Ag3VO4 (I-42m), holes | HSE06 + SOC | largest ratio of power factor to scattering time at 300 K 18 ×10¹⁰ W/(m K² s) | largest ratio of power factor to scattering time at 600 K 33 ×10¹⁰ W/(m K² s) | largest ratio of power factor to scattering time at 900 K 36 ×10¹⁰ W/(m K² s)
Ga2AlSb3 (No. 119) | r²SCAN+rVV10 and r²SCAN | longitudinal piezoelectric e constant maximised over direction 0.20 C/m2 | largest longitudinal piezoelectric charge coefficient 2.3 pC/N | maximum shear piezoelectric coefficient d 4.0 pC/N | magnitude of the hydrostatic piezoelectric strain constant 0.0 pC/N | effective g_33 along the optimum direction 17.9 mV m/N | (k_t²)_max 0.3 %
cadmium oxide (No. 140), at 300 K | r2SCAN meta-GGA | cubic anharmonic force as a percentage of the harmonic force at classical thermal displacements 22 | four-phonon percentage of the total scattering rate of heat-carrying phonons 14 | Wigner coherence term as a percentage of total κ_L 3
YbIn2 (P63/mmc) | r2SCAN meta-GGA | d_NN(In–In) 2.91 Å | shortest Yb–In distance 3.22 Å
In2TeSe4 (No. 87), p-type carriers | r²SCAN + SOC | largest ratio of power factor to scattering time at 300 K 39 ×10¹⁰ W/(m K² s) | largest ratio of power factor to scattering time at 600 K 49 ×10¹⁰ W/(m K² s) | largest ratio of power factor to scattering time at 900 K 51 ×10¹⁰ W/(m K² s)
RbHoSe2 (No. 166), mobile electrons | r²SCAN + SOC | thermopower S with 1e+18 carriers/cm³ at 900 K -675 uV/K | thermopower S with 1e+19 carriers/cm³ at 900 K -477 uV/K | thermopower S with 1e+20 carriers/cm³ at 900 K -282 uV/K | thermopower S with 1e+21 carriers/cm³ at 900 K -114 uV/K
Bi2CuTiO6 (P21/c) | r2SCAN meta-GGA (remark: has imaginary modes) | largest imaginary phonon frequency -40 cm⁻¹ | ω_max 662 cm⁻¹
Pt5SnP (No. 123) | PBEsol + SOC | electrical resistivity at 300 K 39.0 μΩ-cm
BaMnSbF (P4/nmm) | r²SCAN+rVV10 | root mean square atomic displacement (F, ∥ c, 298 K) 0.119 Å | root-mean-square displacement of fluorine perpendicular to the c axis at 298 K 0.109 Å
InBS2 (No. 166), at 300 K | r2SCAN meta-GGA | frequency at which the normalised accumulated lattice thermal conductivity for 100 nm crystallites reaches 50% 175 cm⁻¹ | frequency at which the normalised accumulated lattice thermal conductivity for 100 nm crystallites reaches 90% 323 cm⁻¹
Dy3TaO7 (No. 20) | r2SCAN meta-GGA | maximum squared thickness-shear coupling factor 0.2 % | max. e31,f (clamped film) 0.27 C/m2 | max. energy harvesting FoM 0.37 GPa
Ca5As4 (Cmce) | r²SCAN+rVV10 | vibrational Helmholtz energy A_vib at 50 K 28 meV per atom | vibrational Helmholtz energy A_vib at 100 K 24 meV per atom | vibrational Helmholtz energy A_vib at 200 K 5 meV per atom | vibrational Helmholtz energy A_vib at 298 K -26 meV per atom | vibrational Helmholtz energy A_vib at 600 K -164 meV per atom | vibrational Helmholtz energy A_vib at 1000 K -406 meV per atom
Ba3(BO3)P (No. 194) | r2SCAN meta-GGA | root mean square atomic displacement (O, ∥ c, 298 K) 0.139 Å | root-mean-square displacement of oxygen perpendicular to the c axis at 298 K 0.085 Å
CsCl-type TmCd (Pm-3m) | r2SCAN meta-GGA | plasma energy ħω_p 4.8 eV | Fermi-surface rms of the electron group velocity 0.58 ×10⁶ m/s | total density of states at E_F (spin up + spin down) 0.66 per eV per atom | electron-phonon coupling strength 0.34 | λ_tr 0.41 | phonon energy at which the cumulative transport electron-phonon coupling reaches half its total 11 meV
Li4Ba3Sb4 (No. 71), p-type carriers | HSE06 + SOC | thermopower S with 1e+18 carriers/cm³ at 900 K -6 uV/K | thermopower S with 1e+19 carriers/cm³ at 900 K 3 uV/K | thermopower S with 1e+20 carriers/cm³ at 900 K 79 uV/K | thermopower S with 1e+21 carriers/cm³ at 900 K 55 uV/K
In6TeO12 (No. 148) | r2SCAN meta-GGA | root mean square atomic displacement (In, ∥ c, 298 K) 0.067 Å | root-mean-square displacement of indium perpendicular to the c axis at 298 K 0.070 Å | root mean square atomic displacement (Te, ∥ c, 298 K) 0.055 Å | root-mean-square displacement of tellurium perpendicular to the c axis at 298 K 0.053 Å | root mean square atomic displacement (O, ∥ c, 298 K) 0.077 Å | root-mean-square displacement of oxygen perpendicular to the c axis at 298 K 0.084 Å